Compound	Symmetry	Case	Method	Remark	Result
rhombohedral Cd1 Hg1 S5 Zn3(11-20) surface	R3m, no. 160	5.9-Å-thick slab	PBEsol	-	calculated band gap Eg 1.95 eV
BaNa2S2	P-3m1	(11-20) surface, 6.8 Å film	PBE	doubtful: it includes the strain energy of another functional's geometry	E_surf 0.55 J/m^2
Nb4CoP	P4/mcc	neutral Nb vacancy, 24-atom cell	PBEsol	-	D(E) averaged from about 0.4 eV below to about 0.4 eV above EF 0.916 states/eV per atom
Mg2Cd2Zn2S5O	Cm	-	PBE	-	average distance d_avg from O to the 4 nearest atoms 2.109 Å; average distance d_avg from S to the 4 nearest atoms 2.468 Å
TaSi4C5	P3m1	-	r2SCAN	-	D(E) averaged from about 0.4 eV below to about 0.4 eV above EF 0.188 states/eV per atom
tetragonal Co1 Ni1 Si4	P4/mmm, no. 123	-	PBE	-	D(E) averaged from about 0.4 eV below to about 0.4 eV above EF 0.204 states/eV per atom
β-Ge3N4	P63/m	neutral Cu interstitial, 28-atom cell, N-rich	PBE	-	ΔEf 3.10 eV
beta-BaZn2As2	-	neutral arsenic on the zinc site, 25-site supercell	PBEsol	-	D(E) averaged from about 0.4 eV below to about 0.4 eV above EF 0.163 states/eV per atom